ordered Mg<sub>0.5</sub>Zn<sub>0.5</sub>S<sub>0.25</sub>Te<sub>0.25</sub>Se<sub>0.5</sub> [Pmm2] by DFT (PBEsol) -> formation energy -0.87 eV/atom
LuBiO<sub>3</sub> [R-3] by TASK -> theoretical smallest direct gap 3.870 eV
Pd<sub>3</sub>Se<sub>2</sub> [R32] by DFT (PBEsol) -> elastic constant C33 162.8 GPa, elastic constant C44 36.61 GPa, Poisson's ratio (Hill average) 0.354, longitudinal speed of sound in a polycrystal 4.236 km/s, transverse speed of sound in a polycrystal 2.015 km/s, elastic Debye temperature 255.9 K
InGa<sub>5</sub>Sb<sub>6</sub> [Pmm2] by DFT (PBEsol) (remark: without LO-TO splitting) -> highest zone-center phonon frequency 215 cm-1
Li<sub>2</sub>Zn<sub>3</sub>Al [R-3m] by r2SCAN meta-GGA -> resistivity from phonons at 300 K (in the basal plane) 12.18 μΩ cm, resistivity from phonons at 300 K (along c) 11.42 μΩ cm, electron-phonon coupling constant λ 0.380, electrons' mean free path at 300 K 11.96 nm
Au3CuAg2 [C2/m], +3% uniaxial strain along [010] by r2SCAN meta-GGA -> longest distance from Au to its first shell of neighbours 2.904 Å, mean transverse strain -1.292 %
MoCo2B4 [Immm] by HSE06 hybrid DFT -> formation energy -0.26 eV/atom
Mg<sub>2</sub>PbGeBi<sub>4</sub> [I-4] by SCAN+rVV10 -> density of states within about 0.2 eV of the Fermi level 0.080 states/eV per atom